Calculated properties

zirconium bismuth phosphide (Zr<sub>2</sub>BiP) (R3m, rhombohedral); r²SCAN; interband ε2 (3 eV) 14; interband ε2 (5 eV) 9.1
zirconium bismuth arsenide (Zr<sub>5</sub>BiAs<sub>2</sub>) (I4/mcm, tetragonal); r²SCAN; interband ε2 (0.5 eV) 66; interband ε2 (0.75 eV) 48; interband ε2 (1 eV) 41; interband ε2 (1.25 eV) 30; interband ε2 (1.5 eV) 24; interband ε2 (2 eV) 16
Li<sub>2</sub>AgIn intermetallic (F-43m, cubic); r²SCAN; interband ε2 (0.5 eV) 42; interband ε2 (0.75 eV) 30; interband ε2 (1 eV) 12; interband ε2 (1.25 eV) 5.6; interband ε2 (1.5 eV) 3.2; interband ε2 (2 eV) 1.4
Ti<sub>2</sub>CoIr<sub>2</sub>AuAl<sub>2</sub> (P-4m2, tetragonal); r²SCAN; interband ε2 (3 eV) 21; interband ε2 (5 eV) 12